First-principles data

compound & symmetry & theory & remark & result \\
\hline
MgGeP2 & I-42d, no. 122 & a search for surface states (r²SCAN) & may differ on a face or cut of like energy & calculated in-gap extent of unoccupied surface states below the bulk CBM 0.55 eV; calculated extent of occupied surface states into the band gap 0.00 eV; calculated total in-gap energy width of surface states 0.55 eV \\
hafnium tantalum carbide HfTaC & P3m1, no. 156 & r²SCAN & - & formation energy from the elements -0.68 eV per atom \\